First-principles data

| Crystal | Symmetry | Case | Theory | a [Å] | Lattice parameter b [Å] | Unit cell dimension c [Å] | Density [g/cm^3] | Average distance from each atom to its closest neighbor [Å] | Minimum distance from Cs to its nearest neighbors [Å] |
|---|---|---|---|---|---|---|---|---|---|
| Cs2PbZnBr6 | Pmm2 | at 1 gigapascals | DFT-LDA | 5.601 | 9.973 | 5.816 | 5.202 | 2.789 | 3.622 |